Simulation summary

PBE gives InGaAlSbAs2 (Pm) (remark: doubtful: it includes the strain energy of another functional's geometry) a ΔE_mix vs. Pm InGaAlAs3 and Pm InGaAlSb3 of 29.07 meV atom⁻¹.